Relaxed structures from a DFT study of SiH3SiH2SiH2 adsorbed on Si-terminated MnP-type RhSi(011) (axes b < a < c) precovered with 12.6 Si per nm²

They can include metastable forms and reference structures, such as a clean host or a free molecule. Learned potentials proposed many of the starting structures, and made any amorphous part.

A slab (H7Rh48Si71), relaxed in rev-vdW-DF2 with the first 48 atoms held:
126
Lattice="13.2151 0 0 -5.5688 11.9845 0 0 0 27.5" pbc="T T F"
Si 12.645 1.027 6
Si 5.431 1.414 6
Si 7.949 4.023 6
Si 0.735 4.41 6
Si 3.253 7.019 6
Si 9.255 7.406 6
Si -1.443 10.016 6
Si 4.559 10.403 6
Rh 10.353 0.718 6.726
Rh 1.421 2.201 6.726
Rh 5.657 3.714 6.726
Rh 9.94 5.197 6.726
Rh 0.961 6.71 6.726
Rh 5.244 8.194 6.726
Rh -3.735 9.707 6.726
Rh 0.548 11.19 6.726
Rh 3.475 0.243 6.992
Rh 7.711 1.756 6.992
Rh -1.221 3.239 6.992
Rh 3.015 4.752 6.992
Rh 7.298 6.235 6.992
Rh -1.681 7.748 6.992
Rh 2.602 9.231 6.992
Rh 6.838 10.744 6.992
Si 3.701 2.543 7.718
Si 9.702 2.93 7.718
Si -0.995 5.539 7.718
Si 5.006 5.926 7.718
Si 7.524 8.535 7.718
Si 0.31 8.922 7.718
Si 2.828 11.531 7.718
Si -4.386 11.918 7.718
Si 0.161 2.173 8.795
Si 6.162 2.559 8.795
Si 8.68 5.169 8.795
Si 1.466 5.556 8.795
Si 3.984 8.165 8.795
Si -3.23 8.552 8.795
Si -0.712 11.161 8.795
Si 5.289 11.548 8.795
Rh 6.848 0.35 9.521
Rh 11.084 1.863 9.521
Rh 2.152 3.346 9.521
Rh 6.388 4.859 9.521
Rh -2.544 6.343 9.521
Rh 1.692 7.856 9.521
Rh 5.975 9.339 9.521
Rh -3.004 10.852 9.521
Rh 4.215 1.411 9.774
Rh 8.453 2.933 9.822
Rh -0.471 4.406 9.801
Rh 3.764 5.913 9.815
Rh 8.056 7.4 9.794
Rh -0.948 8.904 9.788
Rh 3.343 10.388 9.767
Rh 7.586 11.927 9.756
Si 9.104 0.703 10.529
Si 1.924 1.104 10.482
Si 10.454 4.093 10.488
Si -0.28 6.714 10.52
Si 5.805 7.051 10.505
Si 8.245 9.712 10.466
Si 1.071 10.065 10.478
Si 4.446 3.683 10.551
Si 4.746 9.382 11.546
Si 5.618 0.406 11.575
Si 11.617 0.799 11.569
Si 0.956 3.394 11.606
Si 9.448 6.379 11.633
Si 2.242 6.764 11.577
Si -2.492 9.703 11.582
Si 6.946 3.825 11.667
Rh 3.287 0.055 12.217
Rh 6.768 10.614 12.227
Rh 7.623 1.561 12.392
Rh -1.366 3.059 12.359
Rh 2.925 4.55 12.44
Rh -1.763 7.547 12.417
Rh 2.486 9.094 12.359
Rh 7.163 6.126 12.456
Rh 8.743 8.564 12.544
Rh -0.231 10.082 12.463
Rh 0.685 1.125 12.623
Rh 9.209 4.071 12.561
Rh 0.283 5.569 12.598
Rh 4.489 7.066 12.55
Rh 4.104 11.551 12.634
Rh 4.982 2.588 12.679
Si 1.717 11.287 13.242
Si -2.044 5.329 13.338
Si 0.559 7.935 13.317
Si 6.394 8.409 13.267
Si -4.154 10.863 13.269
Si 9.983 1.832 13.366
Si 2.67 2.298 13.353
Si 5.223 4.861 13.355
Si -0.534 2.221 14.405
Si 1.919 5.497 14.409
Si 5.604 10.434 14.388
Si 6.553 1.424 14.535
Si 3.064 7.701 14.474
Si -1.913 11.292 14.533
Si 3.26 10.063 14.735
Si 7.38 11.906 14.849
Si -0.203 4.497 14.946
Si 9.025 4.913 14.854
Si 7.615 6.819 14.885
Si -1.996 7.756 14.884
Si 4.181 1.541 15.039
Si 8.565 2.613 15.041
Si 5.198 6.494 15.035
Si 9.063 8.65 15.02
Si -0.337 9.533 15.022
Si 1.397 11.162 15.796
Si -2.117 5.59 15.903
Si -3.943 10.836 15.872
H 1.135 2.463 16.984
H 5.075 3.772 17.081
Si 4.297 2.494 17.197
H 2.61 6.043 17.52
Si 2.127 2.917 18.013
H 5.055 1.567 18.098
Si 1.854 5.202 18.499
H 0.414 5.604 18.465
H 1.883 2.11 19.251
H 2.399 5.468 19.865

A slab (H7Rh48Si71), relaxed in rev-vdW-DF2 with the first 48 atoms held:
126
Lattice="13.2151 0 0 -5.5688 11.9845 0 0 0 27.5" pbc="T T F"
Si 12.645 1.027 6
Si 5.431 1.414 6
Si 7.949 4.023 6
Si 0.735 4.41 6
Si 3.253 7.019 6
Si 9.255 7.406 6
Si -1.443 10.016 6
Si 4.559 10.403 6
Rh 10.353 0.718 6.726
Rh 1.421 2.201 6.726
Rh 5.657 3.714 6.726
Rh 9.94 5.197 6.726
Rh 0.961 6.71 6.726
Rh 5.244 8.194 6.726
Rh -3.735 9.707 6.726
Rh 0.548 11.19 6.726
Rh 3.475 0.243 6.992
Rh 7.711 1.756 6.992
Rh -1.221 3.239 6.992
Rh 3.015 4.752 6.992
Rh 7.298 6.235 6.992
Rh -1.681 7.748 6.992
Rh 2.602 9.231 6.992
Rh 6.838 10.744 6.992
Si 3.701 2.543 7.718
Si 9.702 2.93 7.718
Si -0.995 5.539 7.718
Si 5.006 5.926 7.718
Si 7.524 8.535 7.718
Si 0.31 8.922 7.718
Si 2.828 11.531 7.718
Si -4.386 11.918 7.718
Si 0.161 2.173 8.795
Si 6.162 2.559 8.795
Si 8.68 5.169 8.795
Si 1.466 5.556 8.795
Si 3.984 8.165 8.795
Si -3.23 8.552 8.795
Si -0.712 11.161 8.795
Si 5.289 11.548 8.795
Rh 6.848 0.35 9.521
Rh 11.084 1.863 9.521
Rh 2.152 3.346 9.521
Rh 6.388 4.859 9.521
Rh -2.544 6.343 9.521
Rh 1.692 7.856 9.521
Rh 5.975 9.339 9.521
Rh -3.004 10.852 9.521
Rh 4.216 1.411 9.775
Rh 8.453 2.934 9.823
Rh -0.471 4.406 9.804
Rh 3.764 5.914 9.817
Rh 8.056 7.4 9.794
Rh -0.948 8.905 9.789
Rh 3.343 10.387 9.767
Rh 7.586 11.928 9.757
Si 9.105 0.704 10.528
Si 1.926 1.104 10.481
Si 10.454 4.092 10.491
Si -0.281 6.714 10.522
Si 5.806 7.052 10.504
Si 8.244 9.713 10.464
Si 1.072 10.065 10.478
Si 4.446 3.684 10.552
Si 4.745 9.384 11.546
Si 5.618 0.406 11.575
Si 11.616 0.802 11.569
Si 0.958 3.398 11.606
Si 9.45 6.378 11.634
Si 2.242 6.766 11.577
Si -2.491 9.703 11.582
Si 6.947 3.824 11.666
Rh 3.288 0.053 12.222
Rh 6.767 10.617 12.228
Rh 7.622 1.56 12.389
Rh -1.363 3.061 12.37
Rh 2.926 4.555 12.448
Rh -1.762 7.548 12.42
Rh 2.486 9.095 12.363
Rh 7.163 6.125 12.451
Rh 8.742 8.562 12.539
Rh -0.229 10.082 12.462
Rh 0.685 1.126 12.618
Rh 9.21 4.071 12.565
Rh 0.284 5.568 12.602
Rh 4.488 7.067 12.55
Rh 4.103 11.552 12.634
Rh 4.981 2.588 12.679
Si 1.715 11.291 13.244
Si 2.667 2.299 13.348
Si -2.04 5.328 13.343
Si 0.557 7.938 13.317
Si 6.394 8.41 13.264
Si -4.157 10.861 13.26
Si 9.981 1.833 13.364
Si 5.227 4.862 13.354
Si -0.515 2.225 14.408
Si 1.917 5.515 14.409
Si 5.599 10.432 14.388
Si 6.556 1.433 14.533
Si 3.071 7.708 14.477
Si -1.923 11.307 14.543
Si 3.258 10.071 14.74
Si 7.372 11.905 14.839
Si 9.037 4.91 14.863
Si 7.625 6.813 14.874
Si -1.983 7.761 14.888
Si 4.185 1.558 15.037
Si 8.573 2.612 15.047
Si -0.185 4.5 14.969
Si 5.21 6.502 15.03
Si 9.071 8.642 15.011
Si -0.341 9.552 15.021
Si -3.96 10.828 15.85
Si 1.393 11.171 15.801
Si -2.108 5.596 15.908
H 3.807 4.094 16.836
Si 4.146 2.66 17.122
H 1.236 1.576 17.685
H 5.488 2.616 17.789
H -1.397 10.9 17.966
Si 2.52 1.619 18.455
Si -2.26 11.468 19.047
H -3.37 10.514 19.341
H 2.284 2.419 19.699
H -1.417 11.617 20.275

A slab (H7Rh48Si71), relaxed in rev-vdW-DF2 with the first 48 atoms held:
126
Lattice="13.2151 0 0 -5.5688 11.9845 0 0 0 27.5" pbc="T T F"
Si 12.645 1.027 6
Si 5.431 1.414 6
Si 7.949 4.023 6
Si 0.735 4.41 6
Si 3.253 7.019 6
Si 9.255 7.406 6
Si -1.443 10.016 6
Si 4.559 10.403 6
Rh 10.353 0.718 6.726
Rh 1.421 2.201 6.726
Rh 5.657 3.714 6.726
Rh 9.94 5.197 6.726
Rh 0.961 6.71 6.726
Rh 5.244 8.194 6.726
Rh -3.735 9.707 6.726
Rh 0.548 11.19 6.726
Rh 3.475 0.243 6.992
Rh 7.711 1.756 6.992
Rh -1.221 3.239 6.992
Rh 3.015 4.752 6.992
Rh 7.298 6.235 6.992
Rh -1.681 7.748 6.992
Rh 2.602 9.231 6.992
Rh 6.838 10.744 6.992
Si 3.701 2.543 7.718
Si 9.702 2.93 7.718
Si -0.995 5.539 7.718
Si 5.006 5.926 7.718
Si 7.524 8.535 7.718
Si 0.31 8.922 7.718
Si 2.828 11.531 7.718
Si -4.386 11.918 7.718
Si 0.161 2.173 8.795
Si 6.162 2.559 8.795
Si 8.68 5.169 8.795
Si 1.466 5.556 8.795
Si 3.984 8.165 8.795
Si -3.23 8.552 8.795
Si -0.712 11.161 8.795
Si 5.289 11.548 8.795
Rh 6.848 0.35 9.521
Rh 11.084 1.863 9.521
Rh 2.152 3.346 9.521
Rh 6.388 4.859 9.521
Rh -2.544 6.343 9.521
Rh 1.692 7.856 9.521
Rh 5.975 9.339 9.521
Rh -3.004 10.852 9.521
Rh 4.215 1.411 9.774
Rh 8.453 2.933 9.822
Rh -0.471 4.406 9.801
Rh 3.764 5.913 9.815
Rh 8.056 7.401 9.794
Rh -0.948 8.905 9.788
Rh 3.343 10.388 9.767
Rh 7.586 11.927 9.756
Si 9.104 0.703 10.529
Si 1.924 1.104 10.482
Si 10.454 4.093 10.488
Si -0.28 6.714 10.52
Si 5.805 7.051 10.505
Si 8.245 9.712 10.466
Si 1.071 10.065 10.478
Si 4.446 3.683 10.551
Si 4.746 9.382 11.546
Si 5.618 0.406 11.575
Si 11.617 0.799 11.568
Si 0.956 3.395 11.606
Si 9.448 6.379 11.633
Si 2.242 6.764 11.577
Si -2.492 9.703 11.582
Si 6.946 3.825 11.667
Rh 3.287 0.055 12.218
Rh 6.768 10.614 12.227
Rh 7.623 1.561 12.392
Rh -1.366 3.059 12.359
Rh 2.925 4.55 12.44
Rh -1.763 7.548 12.416
Rh 2.486 9.094 12.359
Rh 7.163 6.126 12.456
Rh 8.743 8.565 12.544
Rh -0.231 10.082 12.463
Rh 0.685 1.125 12.623
Rh 9.209 4.071 12.561
Rh 0.283 5.569 12.598
Rh 4.489 7.066 12.55
Rh 4.104 11.551 12.634
Rh 4.983 2.588 12.68
Si 1.717 11.287 13.242
Si -2.044 5.33 13.338
Si 0.559 7.936 13.317
Si 6.394 8.409 13.267
Si -4.154 10.863 13.269
Si 9.983 1.832 13.366
Si 2.67 2.298 13.353
Si 5.223 4.861 13.355
Si -0.534 2.221 14.405
Si 1.918 5.498 14.409
Si 5.604 10.434 14.388
Si 6.553 1.424 14.534
Si 3.064 7.701 14.474
Si -1.912 11.292 14.533
Si 3.26 10.064 14.736
Si 7.38 11.906 14.849
Si -0.202 4.497 14.946
Si 9.026 4.913 14.854
Si 7.616 6.82 14.884
Si -1.994 7.756 14.884
Si 4.181 1.54 15.039
Si 8.565 2.614 15.04
Si 5.199 6.495 15.034
Si 9.065 8.651 15.02
Si -0.336 9.533 15.023
Si 1.397 11.162 15.796
Si -2.117 5.59 15.903
Si -3.943 10.836 15.873
H 1.137 2.484 16.981
H 5.081 3.773 17.074
Si 4.3 2.498 17.195
H 2.621 6.052 17.516
Si 2.131 2.929 18.012
H 5.054 1.572 18.098
Si 1.872 5.215 18.502
H 0.434 5.623 18.484
H 1.884 2.12 19.247
H 2.433 5.478 19.863

A slab (H7Rh48Si71), relaxed in rev-vdW-DF2 with the first 48 atoms held:
126
Lattice="13.2151 0 0 -5.5688 11.9845 0 0 0 27.5" pbc="T T F"
Si 12.645 1.027 6
Si 5.431 1.414 6
Si 7.949 4.023 6
Si 0.735 4.41 6
Si 3.253 7.019 6
Si 9.255 7.406 6
Si -1.443 10.016 6
Si 4.559 10.403 6
Rh 10.353 0.718 6.726
Rh 1.421 2.201 6.726
Rh 5.657 3.714 6.726
Rh 9.94 5.197 6.726
Rh 0.961 6.71 6.726
Rh 5.244 8.194 6.726
Rh -3.735 9.707 6.726
Rh 0.548 11.19 6.726
Rh 3.475 0.243 6.992
Rh 7.711 1.756 6.992
Rh -1.221 3.239 6.992
Rh 3.015 4.752 6.992
Rh 7.298 6.235 6.992
Rh -1.681 7.748 6.992
Rh 2.602 9.231 6.992
Rh 6.838 10.744 6.992
Si 3.701 2.543 7.718
Si 9.702 2.93 7.718
Si -0.995 5.539 7.718
Si 5.006 5.926 7.718
Si 7.524 8.535 7.718
Si 0.31 8.922 7.718
Si 2.828 11.531 7.718
Si -4.386 11.918 7.718
Si 0.161 2.173 8.795
Si 6.162 2.559 8.795
Si 8.68 5.169 8.795
Si 1.466 5.556 8.795
Si 3.984 8.165 8.795
Si -3.23 8.552 8.795
Si -0.712 11.161 8.795
Si 5.289 11.548 8.795
Rh 6.848 0.35 9.521
Rh 11.084 1.863 9.521
Rh 2.152 3.346 9.521
Rh 6.388 4.859 9.521
Rh -2.544 6.343 9.521
Rh 1.692 7.856 9.521
Rh 5.975 9.339 9.521
Rh -3.004 10.852 9.521
Rh 4.216 1.411 9.774
Rh 8.453 2.933 9.824
Rh -0.471 4.406 9.803
Rh 3.764 5.914 9.817
Rh 8.056 7.4 9.794
Rh -0.948 8.905 9.789
Rh 3.343 10.388 9.767
Rh 7.586 11.928 9.757
Si 9.104 0.704 10.53
Si 1.925 1.104 10.48
Si 10.454 4.092 10.49
Si -0.28 6.714 10.523
Si 5.806 7.052 10.504
Si 8.245 9.712 10.466
Si 1.072 10.065 10.477
Si 4.446 3.684 10.552
Si 4.747 9.384 11.546
Si 5.619 0.408 11.574
Si 11.617 0.802 11.57
Si 0.957 3.398 11.606
Si 9.45 6.379 11.634
Si 2.243 6.766 11.577
Si -2.492 9.702 11.581
Si 6.947 3.826 11.667
Rh 3.288 0.053 12.216
Rh 6.768 10.616 12.228
Rh 7.621 1.563 12.395
Rh -1.363 3.061 12.369
Rh 2.926 4.554 12.446
Rh -1.762 7.548 12.418
Rh 2.487 9.097 12.361
Rh 7.165 6.127 12.454
Rh 4.489 7.068 12.55
Rh 8.743 8.564 12.543
Rh -0.23 10.083 12.461
Rh 0.685 1.125 12.618
Rh 9.211 4.071 12.565
Rh 0.285 5.57 12.604
Rh 4.104 11.553 12.636
Rh 4.981 2.591 12.681
Si 1.715 11.292 13.24
Si 2.668 2.298 13.342
Si -2.04 5.329 13.342
Si 0.56 7.937 13.316
Si 6.395 8.41 13.266
Si -4.155 10.862 13.266
Si 9.981 1.834 13.367
Si 5.226 4.864 13.356
Si -0.52 2.223 14.407
Si 1.921 5.508 14.413
Si 5.607 10.434 14.389
Si 6.554 1.432 14.54
Si 3.07 7.706 14.475
Si -1.913 11.288 14.531
Si 3.265 10.069 14.735
Si 7.382 11.906 14.847
Si 9.031 4.909 14.861
Si 7.625 6.818 14.88
Si -1.991 7.756 14.886
Si 4.181 1.537 15.033
Si -0.188 4.498 14.964
Si 5.209 6.501 15.031
Si 9.069 8.65 15.019
Si -0.334 9.533 15.019
Si 8.572 2.608 15.056
Si 1.396 11.162 15.784
Si -2.113 5.591 15.905
Si -3.943 10.836 15.867
H 4.301 4.016 16.96
Si 4.074 2.546 17.161
H 2.675 2.353 17.667
H -1.21 10.75 17.865
H 6.996 1.762 18.078
Si 5.624 1.606 18.653
Si -0.502 11.339 19.043
H 0.704 10.511 19.344
H 5.582 2.35 19.955
H -1.434 11.278 20.211

A slab (H7Rh48Si71), relaxed in rev-vdW-DF2 with the first 48 atoms held:
126
Lattice="13.2151 0 0 -5.5688 11.9845 0 0 0 27.5" pbc="T T F"
Si 12.645 1.027 6
Si 5.431 1.414 6
Si 7.949 4.023 6
Si 0.735 4.41 6
Si 3.253 7.019 6
Si 9.255 7.406 6
Si -1.443 10.016 6
Si 4.559 10.403 6
Rh 10.353 0.718 6.726
Rh 1.421 2.201 6.726
Rh 5.657 3.714 6.726
Rh 9.94 5.197 6.726
Rh 0.961 6.71 6.726
Rh 5.244 8.194 6.726
Rh -3.735 9.707 6.726
Rh 0.548 11.19 6.726
Rh 3.475 0.243 6.992
Rh 7.711 1.756 6.992
Rh -1.221 3.239 6.992
Rh 3.015 4.752 6.992
Rh 7.298 6.235 6.992
Rh -1.681 7.748 6.992
Rh 2.602 9.231 6.992
Rh 6.838 10.744 6.992
Si 3.701 2.543 7.718
Si 9.702 2.93 7.718
Si -0.995 5.539 7.718
Si 5.006 5.926 7.718
Si 7.524 8.535 7.718
Si 0.31 8.922 7.718
Si 2.828 11.531 7.718
Si -4.386 11.918 7.718
Si 0.161 2.173 8.795
Si 6.162 2.559 8.795
Si 8.68 5.169 8.795
Si 1.466 5.556 8.795
Si 3.984 8.165 8.795
Si -3.23 8.552 8.795
Si -0.712 11.161 8.795
Si 5.289 11.548 8.795
Rh 6.848 0.35 9.521
Rh 11.084 1.863 9.521
Rh 2.152 3.346 9.521
Rh 6.388 4.859 9.521
Rh -2.544 6.343 9.521
Rh 1.692 7.856 9.521
Rh 5.975 9.339 9.521
Rh -3.004 10.852 9.521
Rh 4.216 1.411 9.774
Rh 8.453 2.933 9.822
Rh -0.471 4.406 9.802
Rh 3.764 5.913 9.815
Rh 8.056 7.4 9.794
Rh -0.948 8.904 9.788
Rh 3.342 10.387 9.767
Rh 7.586 11.927 9.756
Si 9.104 0.703 10.529
Si 1.924 1.104 10.481
Si 10.454 4.093 10.488
Si -0.28 6.714 10.521
Si 5.805 7.051 10.505
Si 8.245 9.712 10.466
Si 1.071 10.065 10.478
Si 4.446 3.683 10.551
Si 4.746 9.381 11.546
Si 5.618 0.406 11.575
Si 11.617 0.799 11.569
Si 0.956 3.394 11.607
Si 9.447 6.379 11.633
Si 2.242 6.764 11.577
Si -2.492 9.702 11.582
Si 6.946 3.825 11.667
Rh 3.287 0.055 12.217
Rh 6.768 10.614 12.226
Rh 7.623 1.56 12.392
Rh -1.367 3.058 12.36
Rh 2.925 4.55 12.44
Rh -1.763 7.547 12.416
Rh 2.486 9.094 12.359
Rh 7.163 6.126 12.457
Rh 8.743 8.564 12.543
Rh -0.231 10.082 12.463
Rh 0.685 1.125 12.622
Rh 9.209 4.07 12.561
Rh 0.283 5.569 12.599
Rh 4.489 7.066 12.55
Rh 4.104 11.551 12.634
Rh 4.982 2.588 12.679
Si 1.717 11.287 13.242
Si -2.044 5.329 13.337
Si 0.559 7.935 13.317
Si 6.393 8.408 13.267
Si -4.154 10.862 13.268
Si 9.982 1.832 13.366
Si 2.669 2.297 13.353
Si 5.222 4.861 13.356
Si -0.53 2.222 14.405
Si 1.92 5.497 14.409
Si 5.604 10.434 14.387
Si 6.553 1.424 14.535
Si 3.064 7.702 14.474
Si -1.912 11.291 14.532
Si 3.26 10.064 14.736
Si 7.38 11.906 14.849
Si -0.201 4.498 14.947
Si 9.026 4.913 14.854
Si 7.616 6.82 14.885
Si -1.996 7.757 14.883
Si 4.181 1.539 15.038
Si 8.566 2.614 15.041
Si 5.199 6.495 15.034
Si 9.063 8.651 15.019
Si -0.336 9.532 15.022
Si 1.398 11.163 15.797
Si -2.117 5.591 15.902
Si -3.943 10.836 15.873
H 1.14 2.461 16.978
H 5.083 3.761 17.088
Si 4.3 2.486 17.199
H 2.606 6.036 17.54
Si 2.129 2.907 18.014
H 5.054 1.553 18.096
Si 1.849 5.189 18.511
H 0.406 5.583 18.469
H 1.88 2.092 19.245
H 2.382 5.452 19.883
